First-principles data

1. clean anatase-TiO₂(101) slab, surface Ti atom (bonded to 5 O, and to F of the adsorbate; 0.6 Å below the adsorbate-free surface's top heavy atom) beside reacted SiF4 (split into F3Si (on O and Ti) and F (on Ti)), adsorption density 0.86 nm⁻²: HSE06 ΔSCF on r2SCAN+rVV10 geometries (remark: its lab check passed, but had no case like this; its calibration, in a metal, may not carry over; other products may be lower; less sure, as electrons probably drifted into a level that the hole pulls down; less sure for a transition metal in a compound) binding energy Eb of the titanium 2p3/2 level with respect to the vacuum level of the surface without adsorbates (calibrated to one measured line) 464.23 eV
2. bare Ir(111), Ti atom (in C4H12N2Ti; bonded to 2 N, and to 3 Ir of the surface) of the adsorbed product of the step Ti(NMe2)3* → Ti(NMe2)2* + NMe2* (earlier: Ti(NMe2)4 dissociates at its bond to NMe2), coverage 0.98 per nm²: PBEsol ΔSCF on r2SCAN+rVV10 geometries (remark: its lab check passed, but had no case like this; its calibration, in a metal, may not carry over; the product may have lower forms; less sure for a transition metal in a compound) BE(Ti 2p3/2) relative to the Fermi edge with single-line experimental calibration 454.51 eV
3. TiN(001)/a-Al₂O₃/TiN(001) stack with 5.2 extra O atoms per nm², Ti atom (bonded to 5 N at 2.05 to 2.16 Å; 2.2 Å from the defect's centre; 4.3 Å into the electrode from the electrode's other outer plane) at an N vacancy (4.3 Å into the electrode from the electrode's outer plane) in a stack: r2SCAN ΔSCF (remark: atoms' shifts narrowly missed their lab check; one small model of the interface; the stack has a lower, rebuilt form) Ti 2p3/2 XPS peak position in binding energy (EF = 0, calibrated to one measured peak) 454.76 eV, Ti 2p BE shift vs. the mean BE inside the defect-free electrode -0.28 eV
4. orthorhombic Hf₀.₅Zr₀.₅O₂ thin film between (111)-oriented TiN electrodes, with 5.6 additional oxygen atoms per square nanometer, Ti atom (bonded to 3 O at 2.04 to 2.20 Å and 3 N at 2.07 to 2.14 Å; bonded to the added O; in the electrode's outer plane that the polarization points away from) at interstitial O (1.5 Å into the orthorhombic Hf0.5Zr0.5O2 from the electrode's outer plane that the polarization points away from) in a stack: LAK ΔSCF on r2SCAN geometries (remark: atoms' shifts narrowly missed their lab check; one small model of the interface; the oxide has a head-to-head domain wall; includes a wider rearrangement of the stack; atoms move off their sites) Ti 2p3/2 XPS peak position in binding energy (EF = 0, calibrated to one measured peak) 455.09 eV, Ti 2p BE shift vs. the mean BE inside the defect-free electrode 0.07 eV
5. amorphous HfO₂ capacitor with Ti₃AlC(001) electrodes, Ti atom (bonded to 2 C at 2.08 to 2.09 Å, 1 O at 2.08 Å and 2 Al at 2.86 to 2.91 Å; bonded to the added O; 2.1 Å into the electrode from the electrode's other outer plane) at interstitial O (4.0 Å into the electrode from the electrode's outer plane) in a stack: r2SCAN ΔSCF (remark: atoms' shifts narrowly missed their lab check; one small model of the interface; the stack's own moments are left out) Ti 2p3/2 XPS peak position in binding energy (EF = 0, calibrated to one measured peak) 454.51 eV, Ti 2p BE shift vs. the mean BE inside the defect-free electrode 0.28 eV
6. bare Ti(0001) slab, surface Ti atom (bonded to 9 Ti, and to 2 Cl of the adsorbate; 0.1 Å above the adsorbate-free surface's top heavy atom; one of 2 alike) beside the adsorbed product of the step MoCl5 → MoCl4* + Cl*, adsorption density 0.84 nm⁻²: RPBE ΔSCF on r2SCAN+rVV10 geometries (remark: its lab check passed, but had no case like this; the product may have lower forms) BE(Ti 2p3/2) relative to the Fermi edge with single-line experimental calibration 453.85 eV, ΔBE(Ti 2p3/2) vs. the substrate peak 0.12 eV
7. clean (10-10) surface of wurtzite ZnO, Ti atom (in Cl2Ti; bonded to 2 Cl, and to 4 O of the surface) of the adsorbed product of the step TiCl3* → TiCl2* + Cl* (earlier: TiCl4 dissociates at its bond to Cl), adsorption density 0.75 nm⁻²: PBEsol ΔSCF on r2SCAN+rVV10 geometries (remark: its lab check passed, but had no case like this; its calibration, in a metal, may not carry over; the product may have lower forms; less sure, as electrons probably drifted into a level that the hole pulls down; less sure for a transition metal in a compound) binding energy Eb of the titanium 2p3/2 level with respect to the vacuum level of the surface without adsorbates (calibrated to one measured line) 462.24 eV
8. bare TiN(100), surface Ti atom (bonded to 5 N, and to N of the adsorbate; 0.2 Å above the adsorbate-free surface's top heavy atom) beside the adsorbed product of the step SiMe3(NHSiMe3) → SiMe3* + NHSiMe3*, coverage 0.86 per nm²: PBEsol ΔSCF on r2SCAN+rVV10 geometries (remark: its lab check passed, but had no case like this; the program warned about the relaxation's electronic state; its calibration, in a metal, may not carry over; the product may have lower forms) BE(Ti 2p3/2) relative to the Fermi edge with single-line experimental calibration 455.23 eV
9. clean (001) face of TiSi₂ in the C54 structure, surface Ti atom (bonded to H and 8 Si, and to C of the adsorbate; level with the adsorbate-free surface's top heavy atom) beside intact adsorbed dicobalt hexacarbonyl tert-butylacetylene, adsorption density 0.64 nm⁻²: RPBE ΔSCF on r2SCAN+rVV10 geometries (remark: its lab check passed, but had no case like this; the thin slab distorts; the surface is metastable, as it has a lower form; partly dissociated, with a bond stretched by over 18%; its calibration, in a metal, may not carry over) BE(Ti 2p3/2) relative to the Fermi edge with single-line experimental calibration 453.77 eV
10. hydroxylated β-Ga2O3(010), with 5.8 terminal OH and 5.8 bridging OH per nm², Ti atom (in Cl3Ti; bonded to 3 Cl, and to 3 O of the surface) of the adsorbed product of the step O-H* + TiCl4 → O-TiCl3* + HCl, coverage 0.73 per nm²: PBEsol ΔSCF on r2SCAN+rVV10 geometries (remark: its lab check passed, but had no case like this; its calibration, in a metal, may not carry over; the product may have lower forms; less sure, as electrons probably drifted into a level that the hole pulls down; less sure for a transition metal in a compound) binding energy Eb of the titanium 2p3/2 level with respect to the vacuum level of the surface without adsorbates (calibrated to one measured line) 462.87 eV
11. bare InAs(110), Ti atom (in Cl3Ti; bonded to 3 Cl, and to As of the surface) of the adsorbed product of the step TiCl4 → TiCl3* + Cl*, coverage 0.64 per nm²: r2SCAN ΔSCF on r2SCAN+rVV10 geometries (remark: its lab check passed, but had no case like this; its calibration, in a metal, may not carry over; the product may have lower forms; less sure, as electrons probably drifted into a level that the hole pulls down; less sure for a transition metal in a compound) binding energy Eb of the titanium 2p3/2 level with respect to the vacuum level of the surface without adsorbates (calibrated to one measured line) 461.10 eV
12. TiN(001)/m-HfO₂(010)/TiN(001) stack with 7.5 extra O atoms per nm², Ti atom (bonded to 4 N at 1.93 to 2.19 Å and 1 C at 2.08 Å; bonded to the added C; 0.3 Å into the electrode from the electrode's outer plane) at C on O's site (1.0 Å outside the electrode's outer plane) in a stack: r2SCAN ΔSCF (remark: atoms' shifts narrowly missed their lab check; one small model of the interface; includes a wider rearrangement of the stack; atoms move off their sites) Ti 2p3/2 XPS peak position in binding energy (EF = 0, calibrated to one measured peak) 455.38 eV, Ti 2p BE shift vs. the mean BE inside the defect-free electrode 0.23 eV
13. AlN(10-10) surface with every topmost Al capped by one NH₂ and every topmost N by one H, Ti atom (bonded to 4 Cl, and to 2 N of the surface) of intact adsorbed TiCl4, adsorption density 1.08 nm⁻²: r2SCAN ΔSCF on r2SCAN+rVV10 geometries (remark: its lab check passed, but had no case like this; its calibration, in a metal, may not carry over; less sure, as electrons probably drifted into a level that the hole pulls down; less sure for a transition metal in a compound) binding energy Eb of the titanium 2p3/2 level with respect to the vacuum level of the surface without adsorbates (calibrated to one measured line) 461.77 eV